Computed values

IrSBr5 [Cc] | r2SCAN+rVV10 | heat of formation -0.26 eV atom⁻¹
LiGa2IBr6 [C2] | r2SCAN+rVV10 | net magnetization 0.00 μB per atom